The (111) surface of L12 Fe3Ni in Pm-3m (8.0 Å film) was studied in optB86b-vdW, where its net magnetic moment μ equals 2.1 μB/atom.